Computed values

When Mg2Hf (P-3m1) is calculated with r²SCAN, the shear modulus is 33 GPa and the Young's modulus is 84 GPa.
We ran r²SCAN on Al<sub>2</sub>Ge<sub>2</sub>O<sub>7</sub> (Fdd2, #43) and found that its density is 4.16 g/cm³, its energy above competing phases is 63 meV/atom and its cohesive energy is 5.61 eV/atom.
When calcium lead zirconium oxide (Ca<sub>2</sub>PbZrO<sub>6</sub>) (R3, #146) is calculated with r²SCAN, the volume is 14.1 Å³/atom.
We ran r²SCAN on silver vanadium tungsten oxide (AgVWO<sub>6</sub>) (P-1, #2) and found that its magnetic moment is 0.00 μB/atom.
We ran r2SCAN+rVV10 on Ba3GaN3 (P63/m) and found that its density is 5.54 g/cm³, its energy above competing phases is -11 meV/atom and its cohesive energy is 4.20 eV/atom.
We ran r²SCAN on zinc indium telluride (Zn<sub>7</sub>In<sub>2</sub>Te<sub>9</sub>) (R3m, #160) and found that its formation energy is -0.52 eV/atom.
We ran r²SCAN on the (100) surface of Mg2SnGeP4 (I-4) and found that its adsorption energy of whole H2 in r2SCAN is -0.10 eV.
When strontium nickel niobium oxide (Sr<sub>3</sub>NiNb<sub>2</sub>O<sub>9</sub>) (P-3c1, #165) (face: (1 0 4)) is calculated with r²SCAN, the mean surface energy of the equilibrium shape is 1.20 J/m², the share of the equilibrium shape on its main form of face is 39 %, the flatness of the equilibrium shape is 1.18, the elongation of the equilibrium shape is 1, the sphericity of the equilibrium shape is 0.96 and the formation energy of a 5 nm particle is -2.848 eV per atom.
When hexagonal RhB is calculated with r²SCAN, the magnetic moment is 0.00 μB/atom.
When Hg5Cd5Se4S6 (P2) is calculated with r2SCAN+rVV10, the binding energy of a hydrogen-like donor is 2.8 meV, the orbital radius of a hydrogen-like donor is 161.2 Å and the static permittivity that screens a point charge is 16.1.
When the (111) facet of ordered Mg<sub>0.25</sub>Zn<sub>2.75</sub>Ni<sub>2</sub>Ge (P1, #1) is calculated with RPBE, the adsorption energy of whole CO2 in RPBE is -0.19 eV.
We ran r²SCAN on Ta3Ir12Ge2 (C222) and found that its bulk modulus is 297 GPa.